{"formula": "Y2MgO4", "sg": "P4/mmm, no. 123", "xc": "r²SCAN", "magnetization M [μB/atom]": 0.0}
{"formula": "InRuO3", "sg": "Pnma, no. 62", "xc": "r2SCAN+rVV10", "magnetization M [μB/atom]": 0.2}
{"formula": "MgInGaSe4", "sg": "I-4, no. 82", "xc": "r2SCAN+rVV10", "magnetization M [μB/atom]": 0.0}
{"formula": "MgF2 (magnesium difluoride)", "sg": "Cmcm, no. 63", "xc": "r²SCAN", "magnetization M [μB/atom]": 0.0}
{"formula": "Mg2CdFeSb8O24", "sg": "Pmmm, no. 47", "xc": "r2SCAN+U", "magnetization M [μB/atom]": 0.0}
{"formula": "magnetite (ferrosoferric oxide)", "sg": "Fd-3m, no. 227", "xc": "HSE06", "magnetization M [μB/atom]": 0.6, "observed": "saturation moment per atom = 0.586 μB (approximate)"}
{"formula": "CsCuTeS3", "sg": "P213, no. 198", "xc": "r2SCAN+rVV10", "magnetization M [μB/atom]": 0.0}
{"formula": "CuIn2Ge2N5", "sg": "R-3m, no. 166", "xc": "r²SCAN", "magnetization M [μB/atom]": 0.0}